reaction Ni(Me-amd)2* → Ni(CH3NC(CH3)NCH2)(Me-amd)* + H* on Ni/Si-terminated NiSi(111) precovered with 5.2 Cl per nm², 1.54 nm² cell, Me-amd: N,N'-dimethylacetamidinate by optB88-vdW//rev-vdW-DF2 (remark: the same calculation in rev-vdW-DF2 missed its lab check on clean surfaces' barriers; the layer rearranges into a higher form than its reference, and a lower one may exist; the search may have missed a lower arrangement of the layer) -> forward activation barrier from the adsorbed reactant 1.18 eV, transition-state level on the energy profile, with the gas-phase reactant as zero -2.86 eV, change in apparent activation energy relative to the clean surface, both measured from the gas phase 0.68 eV